MoS2 (molybdenum disulfide) (P63/mmc, no. 194), polytype 2H, shear plane (10-10), shear direction [-12-10], other σ_ij = 0; optB88-vdW; shear component of the Cauchy stress at an imposed shear strain of 1.4%: 1.10 GPa; shear component of the Cauchy stress at an imposed shear strain of 3.5%: 2.71 GPa; shear component of the Cauchy stress at an imposed shear strain of 7%: 5.21 GPa; shear component of the Cauchy stress at an imposed shear strain of 10.5%: 7.32 GPa; shear component of the Cauchy stress at an imposed shear strain of 14%: 8.88 GPa
clean InP(110), etch step CF3I(g) → CF3 (on 1 In) + I (on 1 P) (CF3I breaking its C-I bond), lateral cell area of 1.47 nm²; RPBE//r2SCAN+rVV10 (remark: not checked against measurements); E(TS) − E(adsorbed state): 1.01 eV; transition-state energy vs. reactants at infinite separation: 0.99 eV; energy barrier for the back reaction: 0.88 eV